Tl2BaPuCl8 in P2/m
functional: r2SCAN+rVV10
electron density-of-states effective mass: 6.0 m_e
effective density of states in the conduction band at room temperature: 3.7e+20 cm⁻³
separation between the lowest conduction band and the next one of the same spin: 0.00 eV
energy separation to the opposite-spin conduction band minimum: 1.29 eV
m_h: 1.1 m_e
density of states effective mass of holes: 0.87 m_e